First-principles data

Formula  Symmetry  Case  Theory  Remark  Result
α-Al2O3  R-3c  (Zr_Al + Ca_Al) complex, charge +2, spin 1, about C1 symmetry, nucleus: O with 4 Al at 1.87 to 2.19 Å and 1 O at 2.14 Å, with the most spin, mean of 2 alike  r²SCAN on HSE06 geometries  -  ¹⁷O NQCC -7.39 MHz; net spin within the atom's Voronoi cell 0.447 electrons
baddeleyite-type HfO2  -  (Cu_i + Sn_Hf) complex, charge +2, spin 1/2, about C1 symmetry, nucleus: O with 1 Cu at 1.91 Å, 2 Hf at 2.15 to 2.21 Å and 1 Sn at 2.17 Å, 1.91 Å from the atom with the most spin  PBEsol on HSE06 geometries  the sign means little, as η is near 1  ¹⁷O NQCC -3.28 MHz